Calculated properties

Compound; Space group; Method; E_form [eV per atom]
EuPd₃B; #221; r2SCAN; -0.52